DFT results

With LAK on r2SCAN geometries, we obtain for an O atom (bonded to 2 In and 1 Zn; 3.08 Å from the defect) at an O vacancy (charge 0; the missing O was bonded to 2 In and 1 Zn; nearest metals In at 1.7 Å, In at 2.2 Å, Zn at 2.4 Å, In at 3.0 Å and In at 3.1 Å) in amorphous oxide with a metal composition of In:Ga:Zn = 2:1:3 (remark: such values missed their lab check; a learned potential made the glass) a ¹⁷O quadrupole coupling constant (C_Q) of 3.37 MHz.
Calculations on an O atom (bonded to 3 In and 1 Zn at 2.00 to 2.38 Å) in amorphous oxide with a metal composition of In:Ga:Zn = 5:1:6 (pristine structure from quench run 5) with HSE06 on r2SCAN geometries (remark: such values missed their lab check; a learned potential made the glass) yield a ¹⁷O quadrupole coupling constant (C_Q) of -2.53 MHz.
With r2SCAN meta-GGA, we obtain for an O atom (bonded to 3 Ga at 1.90 to 2.12 Å) in amorphous Ga<sub>2</sub>O<sub>3</sub> (pristine structure from quench run 7) (remark: such values missed their lab check; a learned potential made the glass) a ¹⁷O quadrupole coupling constant (C_Q) of 5.25 MHz and an asymmetry η<sub>Q</sub> of the quadrupole coupling tensor of 0.63.
With LAK on r2SCAN geometries, we obtain for an O atom (bonded to 2 Ga and 1 Zn; 3.71 Å from the defect) at an O vacancy holding two H (charge 0; as two H on metals; the missing O was bonded to 2 Ga and 1 Zn; nearest metals Ga at 1.8 Å, Ga at 1.9 Å, Zn at 2.4 Å, Zn at 2.6 Å and Ga at 3.4 Å) in Ga-Zn-O in the amorphous phase (Ga:Zn at. ratio 1:1) (remark: such values missed their lab check; a learned potential made the glass; includes a lasting rearrangement of the glass) a ¹⁷O quadrupole coupling constant (C_Q) of 5.31 MHz.
With LAK on r2SCAN geometries, we obtain for an O atom (bonded to 1 In and 2 Ga; 3.06 Å from the defect) at an O vacancy holding two H (charge +2; as one H on metal and a hydroxyl; the missing O was bonded to 2 In and 1 Ga; nearest metals Ga at 1.9 Å, In at 2.7 Å, Ga at 3.0 Å, Ga at 3.2 Å and In at 3.4 Å) in amorphous In-Ga oxide (In:Ga = 1:2) (remark: such values missed their lab check; a learned potential made the glass) a ¹⁷O quadrupole coupling constant (C_Q) of 4.31 MHz.
With LAK on r2SCAN geometries, we obtain for an O atom (bonded to 2 In and 1 Ga; 1.87 Å from the defect) at interstitial H (charge -1; as a hydroxyl; nearest metals In at 2.5 Å, Ga at 2.6 Å, In at 2.6 Å, In at 2.7 Å and In at 3.3 Å) in In-Ga-O in the amorphous phase (In:Ga at. ratio 2:1) (remark: such values missed their lab check; a learned potential made the glass; metals trap two of the electrons, and in HSE06 such forms are almost never as stable as charge +1) a ¹⁷O quadrupole coupling constant (C_Q) of 4.83 MHz.
Calculations on an O atom (bonded to 3 In and 1 Ga; 2.84 Å from the defect) at an O vacancy (charge +2; the missing O was bonded to 2 In, 1 Ga and 1 Zn; nearest metals In at 2.1 Å, Ga at 2.2 Å, In at 2.3 Å, Zn at 2.6 Å and In at 3.2 Å) in amorphous oxide with a metal composition of In:Ga:Zn = 2:3:1 with r2SCAN meta-GGA (remark: such values missed their lab check; a learned potential made the glass) yield a ¹⁷O quadrupole coupling constant (C_Q) of 2.67 MHz and an asymmetry η<sub>Q</sub> of the quadrupole coupling tensor of 0.23.
Calculations on an O atom (bonded to 3 In; 3.23 Å from the defect) at an O vacancy with one H 2.4 Å away (charge -1; as H on metal; the missing O was bonded to 2 In, 1 Ga and 1 Zn; the metals nearest to the vacant site are In at 1.5 Å, In at 1.8 Å, Zn at 2.6 Å, Ga at 2.9 Å and Zn at 3.7 Å) in amorphous oxide with a metal composition of In:Ga:Zn = 5:1:3 with HSE06 on r2SCAN geometries (remark: such values missed their lab check; a learned potential made the glass; it may ionize in a larger cell; metals trap two of the electrons, and in HSE06 such forms are almost never as stable as charge +1) yield a ¹⁷O quadrupole coupling constant (C_Q) of 5.30 MHz.
With HSE06 on r2SCAN geometries, we obtain for an O atom (bonded to 3 In and 1 Zn; 3.36 Å from the defect) at interstitial H (charge -1; as a hydroxyl; nearest metals Zn at 2.6 Å, In at 2.9 Å, In at 2.9 Å, Ga at 3.0 Å and In at 3.1 Å) in amorphous oxide with a metal composition of In:Ga:Zn = 3:1:1 (remark: such values missed their lab check; a learned potential made the glass; it may ionize in a larger cell; metals trap two of the electrons, and in HSE06 such forms are almost never as stable as charge +1) a ¹⁷O quadrupole coupling constant (C_Q) of -1.97 MHz.
With r2SCAN meta-GGA, we obtain for an O atom (bonded to 4 In; 3.39 Å from the defect) at an O vacancy (charge +2; the missing O was bonded to 3 In and 1 Zn; nearest metals In at 2.0 Å, Zn at 2.4 Å, In at 2.5 Å, In at 2.6 Å and Zn at 3.2 Å) in In-Zn-O in the amorphous phase (In:Zn at. ratio 2:1) (remark: such values missed their lab check; a learned potential made the glass; the sign means little, as η is near 1) a ¹⁷O quadrupole coupling constant (C_Q) of 1.86 MHz and an asymmetry η<sub>Q</sub> of the quadrupole coupling tensor of 0.93.
Calculations on an O atom (bonded to 3 In at 2.01 to 2.14 Å) in amorphous In<sub>2</sub>O<sub>3</sub> (pristine structure from quench run 5) with HSE06 on r2SCAN geometries (remark: such values missed their lab check; a learned potential made the glass) yield a ¹⁷O quadrupole coupling constant (C_Q) of 4.71 MHz.
With r2SCAN meta-GGA, we obtain for an O atom (bonded to 2 Ga and 1 Zn; 2.71 Å from the defect) at an O vacancy holding one H (charge -1; as H on metal; the missing O was bonded to 2 Ga and 1 Zn; nearest metals Ga at 1.8 Å, Ga at 1.9 Å, Ga at 3.1 Å, Ga at 3.1 Å and Zn at 3.3 Å) in Ga-Zn-O in the amorphous phase (Ga:Zn at. ratio 2:1) (remark: such values missed their lab check; a learned potential made the glass; metals trap two of the electrons) a ¹⁷O quadrupole coupling constant (C_Q) of 6.01 MHz and an asymmetry η<sub>Q</sub> of the quadrupole coupling tensor of 0.18.